Computed values

At the PBEsol against the same mixture level, Nb2K2Si3O12 (space group P213) (compare: mixture) shows an energy above the competing phase assemblage at the GGA-PBEsol level of 12 meV/atom. According to r²SCAN, AlZn2SbN4 (space group Pmn21) has an enthalpy of formation of -0.4 eV atom⁻¹. At the r²SCAN level, AlZn4PS4 (space group I-4) shows an electron effective mass for density of states calculations of 0.20 mₑ, a smallest principal value of the conduction-band effective mass tensor of 0.21 mₑ, a largest principal value of the conduction-band effective mass tensor of 0.21 mₑ, a CB to CB+1 separation ΔE at the CBM k-point of 2.40 eV, a hole density-of-states effective mass of 3.24 mₑ and a minimum eigenvalue of the hole effective-mass tensor of 1.05 mₑ. According to r²SCAN with the coupling to phonons, Pb6TlS7 (space group R-3) has an electronic heat capacity coefficient γel (r2SCAN functional) of 19.27 mJ/(mol K²). According to PBEsol, IrYH4 (space group Cmcm) has a cell volume per atom of 9 Å3/atom. According to Boltzmann equation in r²SCAN+rVV10, PdHfSe2S2 (space group P-3m1) (temperature: 300) has a mean κ_lat at T = 300 K obtained by solving the phonon Boltzmann equation with r2SCAN force constants of 19.99 W m-1 K-1, a minimum principal component of κph(300 K) from the BTE at the r²SCAN level of 1.45 W m-1 K-1 and a wave-like tunneling fraction of the lattice thermal conductivity at 300 K from the Boltzmann transport equation with r2SCAN of 0.0 %. According to a calculation of effective masses (r²SCAN on HSE06's structure, without spin-orbit coupling), Ga4CuAs3S2 (space group I-4m2) has a minimum eigenvalue of the hole effective-mass tensor of 0.72 mₑ, a hole effective mass in the heaviest direction of 1.38 mₑ, a splitting between the top two valence bands at the VBM of 0.00 eV, a minimum energy separation to the next conduction band for states near the CBM of 1.15 eV, a minimum VB1–VB2 splitting over states near the VBM of 0.00 eV and an energy separation between the CBM and the opposite-spin conduction band edge of 0.00 eV. According to r²SCAN, Sn9CdSb2O24 (space group P2) has an optical dielectric constant calculated with r2SCAN of 4.27. At the PBEsol level, Na9Ga25N25 (space group P3m1) shows a cell volume per atom of 14 Å3/atom. At the r²SCAN level, GaMo8Hf (space group R-3m) shows a mass density of 10.58 g/cm³, an energy relative to competing phases of 70 meV/atom, a cohesive energy (E_coh) of 5.48 eV atom⁻¹ and a Fermi-level density of states of 0.70 per eV per atom. According to r²SCAN+D4, GeNH (space group P-43m) has a mass density of 3.40 g/cm³ and an energy relative to competing phases of 216 meV/atom. At the PBEsol level, In2Tl2Sr (space group I4/mmm) (wavelength: 300, thickness: 10) shows a lowest plasma energy ħω_p over all polarisations of 3.70 eV, a reflectance (300 nm) of 69 %, a plasmonic figure of merit −ε′/ε″ at 300 nm of 1.35, a L* value of 85, a CIE a* of 0.00 and a CIE b* of -3. According to r²SCAN, Co2KAs2 (space group I4/mmm) has an enthalpy of formation of -0.4 eV atom⁻¹. At the r²SCAN+rVV10 level, SnCaF6 (space group Fm-3m) shows a cell volume per atom of 19 Å3/atom. At the the Bethe-Salpeter equation (on r²SCAN's bands) level, lutetium chloride (space group P63/mmc) shows a total oscillator strength density of the lowest-lying bright exciton of 1.70 per nm³, an exciton singlet–triplet splitting of 44.9 meV, a lowest singlet exciton binding energy from the Bethe–Salpeter equation of 1.239 eV and a splitting between the lowest singlet and the lowest bright exciton of 320 meV. According to r²SCAN, ordered Zr0.5Ti0.5N (space group R-3m) has an enthalpy of formation of -1.9 eV atom⁻¹. At the r²SCAN+rVV10 level, AuS2 (space group C2/c) shows a mass density of 6.21 g/cm³, an energy relative to competing phases of 104 meV/atom and a cohesive energy (E_coh) of 3.27 eV atom⁻¹. At the r²SCAN+D4, at 0 K, by one route level, tungsten thiotetrabromide (space group I4) shows a spontaneous polarization of 50.2 μC/cm². At the DD-r²SCANH with spin-orbit coupling level, zinc nitrate (space group R-3) shows a calculated band gap of 6.5 eV. According to r²SCAN, BN (space group F-43m) (temperature: 300) has a c-axis κ_lat at 300 K from first-principles Boltzmann transport (r²SCAN) of 850.32 W m-1 K-1. When it is measured, the thermal conductivity is 6 W/(cm K) (cubic, polycrystal). According to r²SCAN+rVV10 with independent particles and r²SCAN+rVV10's gap, at long wavelengths, Rb2SBr6 (space group Fm-3m) has a long-wavelength birefringence in the independent-particle approximation of 0.000 and a n(0) (IPA) of 2.57. At the HSE06 level, SnRb2S2 (space group Pm) shows a calculated minimum vertical gap between the valence and conduction bands of 2.59 eV. According to PBE, In3Ba (space group Pm-3m) has a cell volume per atom of 32 Å3/atom. According to r²SCAN+rVV10, BiSbTeSe2 (space group R3m) has a min ω_opt(Γ) of 47 1/cm, a highest zone-centre vibrational frequency including the LO shift of 187 1/cm and a mean wavenumber of the polar vibrational modes of 61 1/cm.